DFT results

DFT (PBEsol) predicts that AgRu<sub>5</sub>W<sub>2</sub> (space group Amm2, #38) has a room-temperature resistivity of 31.4 micro-ohm cm.
r2SCAN meta-GGA predicts that Cu<sub>2</sub>RhPt (space group Cmmm, #65) (on the lattice of PtAgCu2) has a calculated band-gap energy of 0.00 eV.
r²SCAN+rVV10 predicts that NiAsS (space group Pmn21) has a calculated band-gap energy of 0.00 eV.
AM05 predicts that Cs3LiMoWO8 (space group P3m1) (remark: doubtful) has a reciprocal of the direction-averaged inverse hole effective mass of 6.364 m_e.
PET-OMat-S (machine-learned potential) predicts that HgMg<sub>3</sub>Te<sub>4</sub> (space group P-43m, #215) has an atomic volume of 35.1 Å^3/atom.
DFT (PBEsol) predicts that AlGa<sub>5</sub>As<sub>4</sub>Sb<sub>2</sub> (space group Pmm2, #25) (on the lattice of Ga5AlP4Sb2) has a calculated smallest valence-to-conduction band gap at the same k-point of 0.369 eV.
vdW-DF3-opt2 gives Ru<sub>3</sub>WTa<sub>2</sub> (space group Amm2, #38) a density of electronic states g(E) within roughly 0.2 eV on either side of the Fermi level of 0.763 states/eV per atom.
vdW-DF-cx gives CaHN (space group Pnma, #62) (remark: doubtful) an average electron effective mass of 0.49 m_e.
rev-vdW-DF2 gives SnHfS<sub>4</sub> (space group P3m1, #156) a calculated smallest valence-to-conduction band gap at the same k-point of 1.663 eV.
OFR2 predicts that beta1-AlCu<sub>3</sub> has an atomic volume of 12.0 Å^3/atom.
r²SCAN+rVV10 predicts that NbLaCa<sub>2</sub>O<sub>6</sub> (space group R3, #146) has an atomic volume of 14.2 Å^3/atom.
DFT (PBEsol) predicts that Ag<sub>2</sub>Au<sub>3</sub>Cd<sub>3</sub> (space group C2/m, #12) (remark: doubtful: two programs disagree under PBEsol) has a formation energy referenced to the Cmmm phases of Au<sub>3</sub>Ag and Cd<sub>3</sub>Ag of -115.6 meV/atom.
r2SCAN meta-GGA predicts that TaZr<sub>3</sub>C<sub>2</sub>N<sub>2</sub> (space group R-3m, #166) (-3% biaxial strain in the (0001) plane) has a lattice constant a of 3.144 Å, a c-axis lattice parameter of 32.44 Å, a crystal density of 9.089 g cm⁻³, a nearest-neighbor distance averaged over all atoms of 2.250 Å, a d<sub>min</sub>(C–first shell) of 2.221 Å and a longest center-to-vertex distance in the C coordination polyhedron of 2.277 Å.
rev-vdW-DF2 predicts that Rh<sub>2</sub>BaO<sub>6</sub> (space group P-31m, #162) (on the lattice of CaRh2O6) has a calculated band-gap energy of 0.00 eV.
SOGGA predicts that CdMg<sub>3</sub> (space group Fm-3m, #225) has an E<sub>form</sub> of -0.04 eV/atom. In experiments on CdMg3 (P63/mmc), the formation enthalpy is -22.6 kJ/mol, or -0.0586 eV/atom (298 K).
evGW0@r²SCAN gives AgYSr<sub>2</sub>Se<sub>4</sub> (space group P2/m, #10) (at 2 GPa) a calculated smallest valence-to-conduction band gap at the same k-point of 2.546 eV.
DFT (PBEsol) predicts that AgAuCl<sub>6</sub> (space group R-3, #148) has a B<sub>0</sub> of 18 GPa.
r²SCAN+SOC gives LaAl<sub>2</sub>SiSn (space group P3m1, #156) an atomic volume of 24.5 Å^3/atom.
r2SCAN meta-GGA gives Fe3CoMn2 (space group P4/mmm) (at 10 GPa) (remark: doubtful) an atomic volume of 11.0 Å^3/atom.
r²SCAN+D3(BJ) predicts that ZnMg<sub>2</sub>O<sub>3</sub> (space group Immm, #71) has an atomic volume of 9.3 Å^3/atom.
DFT (PBEsol) gives NiCuSb2 (space group P-3m1) (+2% biaxial strain in the (11-20) plane) a frequency of the lowest Γ-point optical mode (negative values denote imaginary frequencies) of 108.8 1/cm.
PET-MAD-S 1.6 (machine-learned potential) gives AlIn<sub>2</sub>As<sub>2</sub>Sb (space group I-4m2, #119) a B<sub>0</sub> of 56 GPa.
PBEsol+DMFT predicts that TiSe (space group P4/mmm) has a largest long-lived d-shell local moment in the paramagnetic state of 0.105 μ_B, a largest instantaneous d-electron local moment of 1.546 μ_B and a quasi-particle mass in units of the bare band mass of 1.251.
optB88-vdW gives ZnMgSe<sub>2</sub> (space group R3m, #160) an average electron effective mass of 0.13 m_e.
r2SCAN meta-GGA gives Sc2Sn2O7 (space group C2/m) (remark: doubtful) a reciprocal of the direction-averaged inverse hole effective mass of 2.379 m_e.
mBJ predicts that AlIn<sub>3</sub>Sb<sub>3</sub>As (space group Cm, #8) (-0.5% uniaxial strain along [100]) has a calculated band-gap energy of 0.67 eV.
HSE06 hybrid DFT predicts that AlGa<sub>2</sub>PBi<sub>2</sub> (space group I-4m2, #119) has a density of electronic states g(E) within roughly 0.2 eV on either side of the Fermi level of 0.008 states/eV per atom.
r²SCAN-L predicts that Ag<sub>2</sub>P (space group Fm-3m, #225) has an atomic volume of 18.9 Å^3/atom.
r2SCAN meta-GGA gives InSeO3F (space group P21/m) an orientationally averaged electronic relative permittivity ε<sub>r</sub>,∞ of 3.088 and a n<sub>avg</sub> (long-wavelength limit, mean over directions) of 1.757.
DFT (PBEsol) gives SrLuAgSe3 (space group Cmcm) (remark: without LO-TO splitting) a top zone-centre optical mode of 187 1/cm.
vdW-DF-C09 predicts that SnSi<sub>3</sub> (space group P-3m1, #164) has a calculated band-gap energy of 0.00 eV.
MACE-MPA-0 (machine-learned potential) gives GaHg<sub>2</sub>NaTe<sub>4</sub> (space group I-42m, #121) (remark: without LO-TO splitting) a top zone-centre optical mode of 181 1/cm.